Computed values

fluorine grain boundary diffusion in fcc iridium at the Σ9 (221)[1-10] symmetric tilt GB; RPBE (remark: the same calculation in r2SCAN missed its lab check); activation energy including any defect formation (along [1-10]): 1.31 eV; activation energy including any defect formation (along [11-4]): 3.16 eV; activation energy in the easiest direction minus the bulk's: -1.49 eV; activation energy in the easiest direction minus the bulk's, plus the segregation energy: -3.15 eV
amorphous InGaZnO4 surface with 6.9 OH groups per nm², band of the antisymmetric deformation of CH3 bonded to C (2 modes per cell) at the reacting site after the step O-H* + ZnEt2 → O-ZnEt* + C2H6, 1.2 nm² cell; DFT (PBEsol) (remark: such values missed their lab check in r2SCAN+rVV10; one small patch, and a learned potential made the glass; the product may have lower forms); harmonic wavenumber (intensity-weighted mean): 1424 cm-1
the reaction Ni(acac)2* → Ni(CH3C(O)CHC(CH2)O)(acac)* + H* on Ni/Si-terminated NiSi(111) precovered with 3.9 CH3 per nm², 1.54 nm² cell, acac: acetylacetonate; rev-vdW-DF2 (remark: this method missed its lab check on clean surfaces' barriers; it binds differently on the clean surface); energy of the transition state less that on the clean surface, both relative to the gas: 1.76 eV
homogeneous gas-phase protolytic reaction between NiHCl and H2 producing NiH2 and HCl; PBE0-D3(BJ)//ωB97X-D3(BJ) (remark: the same calculation in ωB97M-V missed its lab check on transition metals' reaction enthalpies; a ground state's spin is unsure); reaction enthalpy at 298 K: 136.7 kJ/mol
monoclinic zirconium oxide, Se at the O position, charge -1, spin 1/2, on the O site with 3 Zr at a mean 2.09 Å, about C1 symmetry, nucleus: O with 4 Zr at 2.14 to 2.22 Å, 2.16 Å from the atom with the most spin; DD-PBE0 on HSE06 geometries; isotropic ¹⁷O hyperfine coupling a: 1.74 MHz; axial ¹⁷O hyperfine coupling b (A∥ = a + 2b): -2.69 MHz; quadrupole coupling eQVzz/h of ¹⁷O: -0.91 MHz; net spin on the atom (in its Voronoi cell): 0.036 electrons
β-ZrF4(100) with one added ZrF4 unit, reaction Zr(dmae)* + F* + Hdmae(g) → Zr(dmae)2* + HF(g) (dmae = 2-dimethylaminoethoxide) at the added Zr atom (originally bonded to 6 F), 1.54 nm² cell; RPBE//r2SCAN+rVV10 (remark: not checked against measurements); reaction energy of the ligand's uptake: 1.04 eV
clean GaSb(110) surface, reaction Zn(CH3)2(g) → ZnCH3* + CH3* (dissociative adsorption; ZnCH3 goes to the Sb atom and CH3 to the Ga atom) at two bonded surface atoms (bare Ga and bare Sb), 1.58 nm² cell; HSE06-D3(BJ)//r2SCAN+rVV10 (remark: r2SCAN+rVV10 missed its lab check on barriers); activation barrier (from the adsorbed state): 0.26 eV; transition-state energy (relative to the separated reactants): -0.58 eV; reverse barrier: 0.84 eV; overall barrier (largest rise from any state to a later one): 0.26 eV
amorphous In2O3, O atom (bonded to 3 In; 2.67 Å from the defect) at an O vacancy (charge 0; the missing O was bonded to 3 In; nearest metals In at 1.9 Å, In at 2.0 Å, In at 2.3 Å, In at 2.5 Å and In at 3.4 Å); DFT (r2SCAN) (remark: such values missed their lab check; a learned potential made the glass; it may ionize in a larger cell; includes a lasting rearrangement of the glass); quadrupole coupling C_Q of ¹⁷O: 5.81 MHz; field-gradient asymmetry η: 0.31
In-Ga-O in the amorphous phase (In:Ga at. ratio 1:1), In atom (bonded to 6 O; 3.51 Å from the defect) at an O vacancy (charge +2; the missing O was bonded to 3 In; nearest metals In at 2.7 Å, In at 2.7 Å, Ga at 2.8 Å, In at 2.9 Å and In at 3.2 Å); HSE06 on r2SCAN geometries (remark: such values missed their lab check, which had only other elements; a learned potential made the glass); quadrupole coupling C_Q of ¹¹⁵In: 267 MHz
zirconium orthosilicate in #141, H interstitial, net spin 0 μB at charge +1 and 1 μB at charge 0; DD-r2SCAN (remark: one charge is never the lowest (negative U); such values missed their lab check); emission width at 0 K (hole capture at charge 0): 0.59 eV
niobium subnitride in #162, vacancy-mediated In diffusion, on Nb's site, paired with a vacancy of Nb; DFT (r2SCAN); Bader charge of In (at the transition state): 0.11 e; magnetic moment of In (at the transition state): 0 μB; relaxation volume (at the transition state): 2.8 Å³; shortest In-N distance (at the transition state): 2.31 Å; shortest In-Nb distance (at the transition state): 2.78 Å
interstitial H close to the a-SiO2/(-201)-oriented β-Ga2O3 interface, 0.1 Å into the β-Ga2O3 from interface 2, bonded to 1 O at charge +1, bonded to 1 Ga at charge -1; HISS (remark: one site in one model; its depth differs with its charge; the same calculation in HSE06 missed its lab check); transition level above valence band of β-Ga2O3 (+1/-1): 4.82 eV
gallium(III) nitride, Mn at the Ga position adjacent to Ge at the Ga position, net spin 4 μB at charge +1 and 5 μB at charge 0; hybrid DFT (HSE06); mass-weighted displacement ΔQ between the charge states (+1/0): 1.31 amu^½ Å; largest displacement of an atom between the charge states (+1/0): 0.16 Å
hafnium zirconate in #7, O-site vacancy adjacent to Si at the Hf position, polar orthorhombic phase, Hf and Zr in alternate (001) planes, charge -1, at a 3-fold site of O, C1 symmetry, atom: the defect's Si, with 2 O as neighbours; DFT (r2SCAN); bond angle O-Si-O: 99 degrees
dissociation of adsorbed MoOBr4 into MoBr4* and O* on Si-terminated Mo5Si3(110); optB88-vdW//rev-vdW-DF2 (remark: this method puts whole depositions too far uphill); reaction energy (each species adsorbed separately): -0.41 eV
IrO2 in P42/mnm, interstitial Cl, Cl takes a site of O and pushes that atom out, under 1 bar of Cl2, if no compound forms; r2SCAN+rVV10 on rescaled r2SCAN geometries (remark: not checked against measurements); log10 of the solubility in Cl atoms per host atom (100 °C): -85.8; log10 of the solubility in Cl atoms per host atom (400 °C): -49.4; log10 of the solubility in Cl atoms per host atom (800 °C): -32.4